hybrid DFT (HSE06) gives Mg on Hf's site next to W on Hf's site in HfZrO4 [Pc] (an ordered alloy) (remark: some electrons of Mg_Hf–W_Hf(-6) may be the host's own; Mg_Hf–W_Hf(-6) may not be converged; shallow levels aren't counted) a q$_{min}$ (most negative stable charge) of -6 e.